{"compound": "CuPd(110) on Ta-ended TaB2(0001) (aluminium diboride structure)", "method": "r2SCAN+rVV10", "work of separation [J/m^2]": 4.82, "work of adhesion (capped at twice the metal surface energy) [J/m^2]": 3.90, "wetting angle θ [deg]": 0, "interfacial separation [Å]": 2.11}
{"compound": "Bi2In4S9 (101)/Ta3N5 (001) interface", "method": "r2SCAN+rVV10", "work of separation [J/m^2]": 1.04, "shortest interatomic distance across the interface [Å]": 2.53, "potential step due to the interface dipole [eV]": -0.20}
{"compound": "GdAlO3 (100)/In2O3 (110) interface", "method": "r2SCAN+rVV10", "work of separation [J/m^2]": 1.80, "shortest interatomic distance across the interface [Å]": 2.13, "potential step due to the interface dipole [eV]": -0.52}
{"compound": "GeF2 (100)/polar orthorhombic ZrO2 (100) interface", "method": "r2SCAN+rVV10", "work of separation [J/m^2]": 0.91, "shortest interatomic distance across the interface [Å]": 1.89, "potential step due to the interface dipole [eV]": 0.13}
{"compound": "GaAs (110)/InGaAs2 (112) [zincblende (110)] interface, lattice match 2", "method": "r2SCAN+rVV10", "work of separation [J/m^2]": 1.58, "shortest interatomic distance across the interface [Å]": 2.46, "interface dipole barrier [eV]": 0.09}
{"compound": "Re(0001) on MoC(10−10) (tungsten carbide structure)", "method": "r2SCAN+rVV10", "work of separation [J/m^2]": 5.63, "work of adhesion (capped at twice the metal surface energy) [J/m^2]": 5.63, "wetting angle θ [deg]": 41, "interfacial separation [Å]": 1.55}
{"compound": "Mg (10-10)/GaF3 (01-12) interface", "method": "r2SCAN+rVV10", "remark": "this method failed a lab check: work of separation", "work of separation [J/m^2]": 1.82}
{"compound": "AuSn4 (001)/Cu2SnTe3 (010) interface", "method": "r2SCAN+rVV10", "work of separation [J/m^2]": 0.54, "shortest interatomic distance across the interface [Å]": 2.55, "contact potential Vc [eV]": -0.29}